Calculated properties

## RuNiSi4 in R-3m
PBEsol results
near-Fermi-level density of states (DOS, window half-width ≈ 0.2 eV): 0.349 states/eV per atom

## Fe2Pt2Ni in I4mm
PBEsol results
remark: doubtful
near-Fermi-level density of states (DOS, window half-width ≈ 0.2 eV): 0.946 states/eV per atom

## ZrNb3Si4 in Pm
optB86b-vdW results
near-Fermi-level density of states (DOS, window half-width ≈ 0.2 eV): 0.564 states/eV per atom

## Cr3MnSe4 in P2/m, +2.4% uniaxial deformation along [100]
PBEsol results
near-Fermi-level density of states (DOS, window half-width ≈ 0.2 eV): 0.706 states/eV per atom
near-EF spin polarization: -14.85 %
max. atomic spin moment ms: 3.477 μ_B
ΔE vs. the undeformed cell: 2.743 meV per atom
uniaxial stress (tension positive): 2.414 GPa

## CrVS2Se2 in P3m1
r²SCAN+rVV10 results
near-Fermi-level density of states (DOS, window half-width ≈ 0.2 eV): 0.114 states/eV per atom
near-EF spin polarization: -41.39 %
max. atomic spin moment ms: 1.022 μ_B

## AuCu3-type YSn3 in Pm-3m, -3.6% uniaxial deformation along [111]
r2SCAN results
remark: doubtful
near-Fermi-level density of states (DOS, window half-width ≈ 0.2 eV): 0.462 states/eV per atom

## ordered WGe0.5Si1.5 in Amm2
LDA results
remark: doubtful
near-Fermi-level density of states (DOS, window half-width ≈ 0.2 eV): 0.120 states/eV per atom

## Ti3Ag in Pm-3m
r2SCAN results
near-Fermi-level density of states (DOS, window half-width ≈ 0.2 eV): 1.667 states/eV per atom
⟨vF⟩: 1.633 10⁵ m/s
max. atomic spin moment ms: 0.002 μ_B

## NiVAs2 in Pmn21
LDA results
near-Fermi-level density of states (DOS, window half-width ≈ 0.2 eV): 0.924 states/eV per atom
max. atomic spin moment ms: 0.008 μ_B

## ordered Si0.5Sn0.5 in I-4m2
PBE results
near-Fermi-level density of states (DOS, window half-width ≈ 0.2 eV): 0.418 states/eV per atom
⟨vF⟩: 12.17 10⁵ m/s

## NiBi2SnO6 in Cm
BLYP results
remark: not the ground state
near-Fermi-level density of states (DOS, window half-width ≈ 0.2 eV): 0.040 states/eV per atom
near-EF spin polarization: -1.76 %
max. atomic spin moment ms: 1.561 μ_B

## VGe3 in Pm-3n, -0.75% uniaxial strain along [111]
PBEsol results
near-Fermi-level density of states (DOS, window half-width ≈ 0.2 eV): 0.551 states/eV per atom
max. atomic spin moment ms: 1.305 μ_B
ΔE vs. the undeformed cell: -0.080 meV per atom
uniaxial stress (tension positive): 0.087 GPa